DFT results

Q: What does rev-vdW-DF2 give for HN(CH$_{3}$)$_{2}$/Mo(110) (remark: this method missed its lab check)?
A: The adsorption energy (negative if bound) is -1.31 eV and the formation energy (against CH4(g), NH3(g) and H2(g)) is 0.58 eV.

Task: estimate the PBEsol result for the solute Mo on the (100) surface of Cu (space group No. 225) (unreconstructed vicinal (9 $\bar{1}$ 1) surface, steps along [011], terrace width 11.4 Å, one Mo per 7.6 Å of step length, Mo adatom at a terrace site).
Answer: height above the unrelaxed terrace 1.70 Å and shortest Mo-Cu distance 2.50 Å

Task: estimate the r2SCAN result for hexagonal Ni$_{3}$Sn (r2SCAN-relaxed structure).
Answer: mean Fermi velocity 4.23 ×10⁵ m/s

Q: What does r2SCAN on r2SCAN+rVV10 geometries give for a Ru atom (bonded to 7 C, and to 2 Al of the surface) of intact adsorbed tricarbonyl(1,3-cyclohexadiene)ruthenium on clean (110) surface of RuAl (areal coverage of 1.00 per square nanometer)?
A: The Bader charge of Ru (ground state) is 0.25 e, the Bader charge of Ru (with the core hole, counting its charge) is -0.03 e and the adsorbate's gain of Bader electrons with the core hole (which overstates the charge transfer) is 0.91.

Task: estimate the CCSD(T)//ωB97X-D3(BJ) result for the gas-phase dissociative electron attachment e⁻ + BHMe2 → BMe2 + H⁻ (remark: not checked against measurements).
Answer: thermochemical threshold energy at 0 K 3.70 eV

Task: estimate the PBEsol + transition-state theory with r2SCAN vibrations result for Zr2Si (space group I4/mcm) (stoichiometric crystal) (remark: the same calculation in r2SCAN missed its lab check on diffusion in compounds; a lower path may exist).
Answer: Arrhenius activation energy at 300 °C of the net-transport (not tracer) diffusivity of whole formula units (in the basal plane) 5.52 eV, log10 of the net-transport (not tracer) diffusivity of whole formula units in cm²/s at 100 °C (in the basal plane) -74.4, log10 of the net-transport (not tracer) diffusivity of whole formula units in cm²/s at 300 °C (in the basal plane) -48.4 and log10 of the net-transport (not tracer) diffusivity of whole formula units in cm²/s at 400 °C (in the basal plane) -41.2

Q: What does PBEsol give for perovskite SrTiO3 with 1 Ga for Ti and 1 Nb for Ti in 4 formula units (lowest arrangement found, stress-free, space group P4) (remark: not checked against measurements)?
A: The lowest zone-center optical phonon (20-atom cell, no LO-TO splitting) is 47 cm-1 and the highest zone-center optical phonon (20-atom cell, no LO-TO splitting) is 826 cm-1.

Task: estimate the rev-vdW-DF2 result for an ordered monolayer of the carboxylic acid C12H24O2 (R-COOH → RCOO* + H*, R = undecyl, H* on a surface anion) on WO$_{3}$(001) (monoclinic, clean surface) (packing density 3.69 molecules/nm², 2 per supercell) (remark: protons moved, so the layer isn't quite the equation's product).
Answer: number of gauche bonds in the tails 0 per cell, mean number of bonds to the surface 1 per molecule and mean bond length from the molecule's O to the surface's W 2.24 Å

Task: estimate the r2SCAN-D4//ωB97X-D3(BJ) result for the gas-phase formation of IrCl(CO)$_{3}$ and CH$_{3}$CHCH$_{2}$ from Ir(CH$_{2}$CHCH$_{2}$)(CO)$_{3}$ and HCl by protonolysis (remark: the same calculation in ωB97M-V missed its lab check on transition metals' reaction enthalpies).
Answer: reaction enthalpy at 298 K -52.3 kJ/mol

Q: What does ωB97X-D3(BJ) give for the reactant complex of the gas-phase abstraction Ru(CH2CHCHCH2)(PhEt) + Cl → Ru(cyclo[C(CHCH3)CHCHCHCHCH])(CH2CHCHCH2) + HCl (doublet; PhEt: ethylbenzene)?
A: The entropy at 298 K and 1 bar relative to the separated reactants is -96.0 J/(mol K), the Ru-Cl distance (additional bond between the two reactants) is 2.32 Å, the Ru-Cl Mayer bond order (additional bond between the two reactants) is 0.78, the total Hirshfeld charge on the first reactant's atoms is 0.37 e and the net spin population on the first reactant's atoms is 0.94.

Task: estimate the r2SCAN with HSE06 band edges result for Ru at an interstitial site (Ru$_{\mathrm{i}}$) in wurtzite AlN (remark: a lower state may be missing; an unsure finite-size correction).
Answer: zero phonon line (hole capture at charge +1) 3.49 eV, relaxation energy (hole capture at charge +1) 1.37 eV, mean phonon energy (hole capture at charge +1) 56 meV, classical barrier to nonradiative capture (hole capture at charge +1) 0.82 eV and emission width at 300 K (hole capture at charge +1) 0.73 eV

Task: estimate the HSE06 result for a pair made of an Al substitutional on Ti and a N substitutional on O (AlTi–NO) in anatase TiO$_{2}$ (charge-state-specific ground-state geometry) (remark: the pair may not be bound; not checked against measurements).
Answer: relaxation volume (charge -2, Fermi level at the valence band top) -0.6 Å³, relaxation volume (charge -2, Fermi level at the conduction band bottom) -0.2 Å³, slope of the formation energy with tensile biaxial strain in the (001) plane (charge -2, Fermi level at the valence band top) -126 meV/%, slope of the formation energy with tensile strain under uniaxial stress along [100] (charge -2, Fermi level at the valence band top, minimum over orientations) -71 meV/% and slope of the formation energy with tensile strain under uniaxial stress along [100] (charge -2, Fermi level at the valence band top, maximum over orientations) -29 meV/%

Task: estimate the r2SCAN+rVV10 result for the band of the antisymmetric N-H stretch of weakly hydrogen-bonded NH2 bonded to Si (5 modes per cell) at the reacting site before the step N-H* + Hf(NEtMe)4 → N-Hf(NEtMe)3* + HNEtMe on β-Si$_{3}$N$_{4}$(0001) with NH$_{2}$ and NH coverages of 6.0 and 6.0 nm⁻² (1.5 nm² supercell) (remark: not checked against measurements).
Answer: infrared intensity (per cell, field normal to the surface) 18 km/mol

Task: estimate the PBEsol result for HfRuGe (space group No. 189) (r2SCAN-relaxed structure).
Answer: mean Fermi velocity 5.05 ×10⁵ m/s

Q: What does r2SCAN+rVV10 give for a top La atom (originally bonded to 9 F) carrying 1 NMe3 on LaF$_{3}$(0001) (surface unit cell of 1.33 nm²)?
A: The Bader charge of the La atom is 2.38 e, the total Bader charge of the ligands is 0.07 e, the outward displacement of the La atom is 0.15 Å, the length of the La atom's shortest bond to the surface is 2.42 Å and the number of the La atom's remaining bonds to the surface is 8.

Task: estimate the r2SCAN on HSE06 geometries result for a pair made of a Mg substitutional on Si and a P substitutional on Si (MgSi–PSi) in alpha-quartz SiO$_{2}$ (space group No. 154) (charge 0, spin 1/2, about C1 symmetry, nucleus: O with 1 Si at 1.56 Å and 1 Mg at 1.83 Å, 3.05 Å from the atom with the most spin) (remark: HSE06, which gave the structure, may spread the hole too far).
Answer: quadrupole coupling eQVzz/h of ¹⁷O -1.85 MHz and net spin on the atom (in its Voronoi cell) 0.078 electrons

Task: estimate the rev-vdW-DF2 result for the HfBr$_{4}$ crystal (molecular crystal, space group Pa-3, 8 formula units per primitive cell, hypothetical packing copied from the Ti analogue) (remark: this method missed its lab check on differences between like compounds; probably too high, as the crystal has no thermal expansion or disorder; the real compound may be bridged, and far less volatile).
Answer: sublimation entropy at 298 K and 1 bar 161 J/(mol K)

Q: What does r2SCAN on r2SCAN+rVV10 geometries give for a W atom (in C5O5W; bonded to 5 C, and to 3 Ru of the surface) of reacted W(CO)6 (split into C5O5W (on Ru) and CO (on Ru)) on bare Ru(0001) (coverage 0.99 per nm²) (remark: other products may be lower)?
A: The Bader charge of W (ground state) is 1.42 e, the Bader charge of W (with the core hole, counting its charge) is 1.03 e and the adsorbate's gain of Bader electrons with the core hole (which overstates the charge transfer) is 1.04.

Q: What does PBEsol give for the (31$\bar{4}$3) twin plane in WC-type WC (remark: not checked against measurements)?
A: The grain boundary energy is 3.606 J/m².

Task: estimate the HSE06 on r2SCAN geometries result for an O atom (bonded to 1 In, 1 Ga and 2 Zn; 3.69 Å from the defect) at interstitial H (charge +1; as a hydroxyl; nearest metals Ga at 2.3 Å, Zn at 2.5 Å, Zn at 2.7 Å, In at 2.8 Å and In at 3.5 Å) in melt-quenched amorphous InGaZnO$_{4}$ (quench rate 270 K/ps) (remark: such values missed their lab check; a learned potential made the glass; includes a lasting rearrangement of the glass).
Answer: quadrupole coupling C_Q of ¹⁷O 3.05 MHz

Q: What does optB88-vdW on rev-vdW-DF2 geometries give for an ordered monolayer of the carboxylic acid C13H23F3O2 (R-COOH → RCOO* + H*, R = 12,12,12-trifluorododecyl, H* on a surface anion) on bare α-Al2O3(0001) (3.41 molecules per nm², 2 per cell) (remark: this kind of calculation missed its lab check; such changes were mostly too negative)?
A: The change in work function on coating (the step in the vacuum level, with no band bending) is 0.46 eV.

Q: What does B2GP-PLYP-D3(BJ)//ωB97X-D3(BJ) give for the gas-phase dissociative electron attachment e⁻ + HiPr-amd → (CH3)2CHNHC(CH3)NC(CH3)2 + H⁻ (parent molecule: N,N'-diisopropylacetamidine) (remark: not checked against measurements)?
A: The thermochemical threshold energy at 0 K is 3.19 eV.

Q: What does r2SCAN + SOC + a Boltzmann size-effect model give for ScRh$_{3}$ (space group No. 221) (no grain boundaries, completely diffuse surface scattering, orientation average) (remark: not checked against measurements; its bulk resistivity comes from a calculation that missed its lab check)?
A: The thin-film resistivity at 295 K (5 nm thick) is 23.3 μΩ cm, the thin-film resistivity at 295 K (10 nm thick) is 19.3 μΩ cm, the thin-film resistivity at 295 K (20 nm thick) is 17.3 μΩ cm and the thin-film resistivity at 295 K (50 nm thick) is 16.0 μΩ cm.

Task: estimate the ωB97M-V//ωB97X-D3(BJ) result for the gas-phase dissociation BH2(OSiMe3)⁺ → BH(OSiMe3) + H⁺ (remark: not checked against measurements).
Answer: dissociation energy at 0 K 8.30 eV

Q: What does HSE06+rVV10 on r2SCAN+rVV10 geometries give for one Cs atom on free-standing monolayer 1H-MoS2 with two neighbouring empty S columns (where it lands, in a periodic sheet of 77 atoms)?
A: The highest filled level relative to the vacuum (on the atom's side) is -5.08 eV and the lowest empty level relative to the vacuum (on the atom's side) is -3.89 eV.

Q: What does RPBE//rev-vdW-DF2 give for the reaction MoO2Br2(g) + 10 SiH3Cl(g) → MoSi2(s) + SiBr2(g) + 5 SiCl2(g) + 2 SiO(g) + 15 H2(g) (remark: this method missed its lab check, putting depositions too far uphill)?
A: The electronic reaction energy is 8.47 eV, the reaction free energy with each gas at 1 bar (200 °C) is 0.70 eV, the reaction free energy with each gas at 1 bar (300 °C) is -0.74 eV and the reaction free energy with each gas at 1 bar (400 °C) is -2.20 eV.

Q: What does r2SCAN give for slip by 1/3[-1-123] on (11-22) in Zn (space group No. 194)?
A: The slip vector length is 5.575 Å.

Task: estimate the ωB97M-V/SMD//B3LYP-D4 with 12 explicit outer waters result for the aqueous equilibrium [Ge(H2PO4)(OH)3(H2O)] + H3PO4 ⇌ [Ge(H2PO4)2(OH)2(H2O)] + H2O (ligand, in any protonation state: phosphate) (remark: not checked against measurements, and ωB97M-V/SMD's mean absolute error on binding constants is 1.8 log units; a species may have a lower form).
Answer: log10 of the equilibrium constant at 25 °C 1.8 and standard Gibbs energy of reaction at 25 °C -10.2 kJ/mol

Task: estimate the rev-vdW-DF2//r2SCAN+rVV10 result for the removal of one surface atom as SiCl(g) on clean p(2×2)-reconstructed Si(100) surface with asymmetric (buckled) dimers after uptake of 3.4 Cl atoms/nm² (surface unit cell of 1.18 nm²) (remark: not checked against measurements; an upper bound).
Answer: removal energy (at the easiest site found, with any ligands taken from the surface) 5.50 eV

Q: What does ωB97M-V//ωB97X-D3(BJ) give for gaseous CF3CF2CCCF2 (remark: not checked against measurements)?
A: The adiabatic electron affinity is 2.35 eV.

Q: What does ωB97X-D3(BJ) give for gaseous NbFCl (name: chlorofluoroniobium)?
A: The harmonic wavenumber (mode 1 of 3 in ascending order) is 68 cm-1, the harmonic wavenumber (mode 2 of 3 in ascending order) is 401 cm-1 and the harmonic wavenumber (mode 3 of 3 in ascending order) is 656 cm-1.

Task: estimate the PBE0-D3(BJ)//ωB97X-D3(BJ) result for the gas-phase dissociative ionization e⁻ + Ti(OMe)3 → Ti(OMe)2⁺ + OCH3 + 2 e⁻ (remark: not checked against measurements).
Answer: thermochemical threshold energy at 0 K 10.82 eV